Simulation summary

compound & space group & system & functional & remark & result \\
\hline
monoclinic W$_2$Mo$_2$SeTe$_7$ & Cm & under biaxial strain of +1% in the (100) plane & r2SCAN+rVV10 & - & volume 26 Å³ per atom \\
orthorhombic Ge$_4$SiC$_3$ & Pmm2 & pressurized to 2 GPa & r2SCAN+rVV10 & - & longest distance from Si to its first shell of neighbours 1.929 Å; change in volume -6.031 % \\
orthorhombic K$_2$Sc$_2$O$_2$TeS & Pmm2 & lattice parameters set to K$_2$Ga$_2$O$_2$TeS values & r2SCAN+rVV10 & - & calculated band gap 0.0 eV \\
HfZrO4 & P4/nmm & - & DFT-r2SCAN & doubtful & hole mass (harmonic mean over directions) 0.712 m_e \\
orthorhombic CuPtNi$_2$Al$_2$ & Amm2 & under uniaxial strain of -0.8% in the [001] direction & SCAN+rVV10 & - & calculated band gap 0.0 eV \\
monoclinic C$_7$H$_3$F$_2$As & P2$_1$/m & - & rVV10 & doubtful & hole mass (harmonic mean over directions) 2.572 m_e \\
trigonal Ga$_2$AlAs$_2$Sb & P3m1 & - & DFT-r2SCAN & - & energy of formation -0.4 eV per atom \\
monoclinic CrPd$_6$Au$_2$ & C2/m & - & DFT-HSE06 & not the ground state & density of states within about 0.2 eV of the Fermi level 0.403 states/eV per atom; spin polarisation near the Fermi level 26.28 %; largest spin moment on one atom 3.667 μB \\